Calculated properties

According to HSE06, SnTiZn₂O₆ in R3 has a lowest optical phonon at the zone centre (negative if imaginary) of 115.1 cm⁻¹.
According to r²SCAN, SnGaZr₄N₂ in P6̄m2 has a volume of 17 Å³ per atom.
According to PET-MAD-S 1.6 (machine-learned potential), CuTe₂S in Cm has a lowest optical phonon at the zone centre (negative if imaginary) of 19.81 cm⁻¹.
According to optB88-vdW, HfSeTe in P3m1 (at p = 1.5 GPa) has a volume of 27 Å³ per atom.